First-principles data

At the HSE06 level, WPt2In [P4/mmm] (remark: without LO-TO splitting) shows a top optical phonon of 152 cm-1.
According to r²SCAN, As2Te2Se [Immm, orthorhombic] has a volume of 26.6 Å³/atom.